Simulation summary

Formula & Symmetry & Case & Theory & Remark & Result \\
\hline
ordered Hf$_{0.5}$Zr$_{0.5}$O$_{2}$ & Pc, no. 7 & Sc–vacancy complex (Sc$_\text{Hf}$–V$_\text{O}$), O position, neighbour shell 2 Hf + 2 Zr averaging 2.19 Å, spin moment 0 μB at q = -1, 1 μB at q = -2 & hybrid DFT (HSE06) & the pair isn't bound at some charges & mass-weighted displacement ΔQ between the charge states (-1/-2) 1.97 amu^½ Å; largest displacement of an atom between the charge states (-1/-2) 0.12 Å \\
cubic Y$_{2}$O$_{3}$ & - & Ca on the Y site, Y sublattice position coordinated by 6 O atoms, mean separation 2.28 Å, total spin magnetization 1 μB (charge state 0), 0 μB (charge state -1) & DD-r2SCAN & the same atoms are lower as another defect & mass-weighted displacement ΔQ between the charge states (0/-1) 2.85 amu^½ Å; largest displacement of an atom between the charge states (0/-1) 0.16 Å \\
interstitial hydrogen near the interface of a HfO$_{2}$ layer on Ga-terminated GaAs(001) & - & 2.5 Å into the GaAs from interface 2, the lower cation-terminated (001) face of GaAs against HfO2, bonded to 1 As at charge +1, bonded to 1 Ga at charge -1 & hybrid DFT (HSE06) & one site in one model; its depth differs with its charge; this method missed its lab check; includes rebonding & mass-weighted displacement ΔQ between the charge states (+1/-1) 15.9 amu^½ Å \\
interstitial O near the SiO$_{2}$/4H-SiC interfaces on both polar faces (model 3) & - & 0.3 Å into the 4H-SiC from interface 1, the Si face, (0001), of 4H-SiC against SiO2, bonded to 2 Si at charge 0, bonded to 2 Si at charge -2 & hybrid DFT (HSE06) & one site in one model; a metastable level; the defect moves or rebonds away from this site; its depth differs with its charge; this method missed its lab check; includes rebonding & mass-weighted displacement ΔQ between the charge states (0/-1) 17.5 amu^½ Å \\
monoclinic ZrO$_{2}$ & - & Zn on the Zr site, μ$_{tot}$(q = 0) = 0 μB, μ$_{tot}$(q = -1) = 1 μB & DD-r2SCAN & one charge is never the lowest (negative U) & mass-weighted displacement ΔQ between the charge states (0/-1) 4.31 amu^½ Å; largest displacement of an atom between the charge states (0/-1) 0.76 Å \\
A-type La$_{2}$O$_{3}$ & - & Fe on the La site, μ$_{tot}$(q = 0) = 5 μB, μ$_{tot}$(q = -1) = 4 μB & DD-r2SCAN & - & mass-weighted displacement ΔQ between the charge states (0/-1) 5.09 amu^½ Å; largest displacement of an atom between the charge states (0/-1) 0.78 Å \\
monoclinic Ga$_{2}$O$_{3}$ & - & Se on the O site, O sublattice position coordinated by 4 Ga atoms, mean separation 2.01 Å, total spin magnetization 0 μB (charge state +6), 1 μB (charge state +5) & DFT (r2SCAN) & it has rearranged away from the named sites; one charge is never the lowest (negative U); an unsure charge correction & mass-weighted displacement ΔQ between the charge states (+6/+5) 3.78 amu^½ Å; largest displacement of an atom between the charge states (+6/+5) 0.28 Å \\
ZrSiO4 & I41/amd & N on O's site, net spin 0 μB at charge +5 and 1 μB at charge +4, in a metastable form at charge +4 & DD-r2SCAN & it has rearranged away from the named sites; the same atoms are lower as another defect; an unsure charge correction & mass-weighted displacement ΔQ between the charge states (+5/+4) 9.65 amu^½ Å; largest displacement of an atom between the charge states (+5/+4) 1.32 Å \\